| compound | system | theory | remark | initial-state chemical shift of the Ga 1s binding energy from its mean in the defect-free film [eV] | initial-state Ga 1s core-level binding energy shift relative to the same atom in the defect-free structure [eV] |
|---|---|---|---|---|---|
| a-InGaZnO4 model prepared by cooling at 270 K/ps | Ga atom (bonded to 5 O; to 4 O without the defect; 3.57 Å from the defect) at interstitial H (charge -1; as a hydroxyl; nearest metals Zn at 2.4 Å, Ga at 2.4 Å, Ga at 2.8 Å, Ga at 3.4 Å and Ga at 3.6 Å) | r2SCAN meta-GGA | not checked against measurements; a learned potential made the glass; metals trap two of the electrons, and in HSE06 such forms are almost never as stable as charge +1; includes a lasting rearrangement of the glass; without the cell's charged background, about 0.2 eV higher per unit of positive charge; with the core hole its sign may differ | -0.30 | -0.45 |